Simulation summary

According to one-shot HSE06 on r²SCAN+rVV10 orbitals and geometries, a vacuum-separated Hf0.5Zr0.5O2 (210) slab containing 5 cation planes and constructed from the antipolar orthorhombic structure (space group Pbca) (Miller indices referred to a 10.0 × 5.2 × 5.1 Å cell, alternating Hf and Zr planes, clean surface) (remark: this method missed its lab check; the k-mesh can miss a band edge) has an ionisation energy (from the bulk band edge, face with the higher vacuum level) of 7.24 eV and an ionisation energy (from the bulk band edge, face with the lower vacuum level) of 7.05 eV.
According to one-shot HSE06 on r²SCAN+rVV10 orbitals and geometries, a t-ZrO2 (101) slab in vacuum (P42/nmc, 6 cation layers) (hkl relative to a 3.6 Å × 3.6 Å × 5.2 Å cell, unpassivated) (remark: this method missed its lab check; the k-mesh can miss a band edge) has an ionisation energy (from the bulk band edge, mean of both faces) of 8.29 eV.
According to one-shot HSE06 on r²SCAN+rVV10 orbitals and geometries, a free-standing (11-20) film of 3 cation layers cut from wurtzite (P63mc) ZnO (bare) (remark: not checked against measurements; the k-mesh can miss a band edge) has an ionisation energy (mean of both faces) of 7.18 eV, an electron affinity (mean of both faces) of 3.91 eV and a calculated band gap (counting any surface states) of 3.3 eV.
At the r²SCAN+rVV10 level, a free-standing slab model of the anatase (I41/amd) TiO2 (100) surface containing 8 cation layers (2×1 cell, with 2 × (O replaced by 2 F) on each face per 72 Å² cell) (remark: not checked against measurements; the k-mesh can miss a band edge) shows an ionisation energy (mean of both faces) of 8.71 eV, an electron affinity (mean of both faces) of 5.92 eV and a calculated band gap (counting any surface states) of 2.8 eV.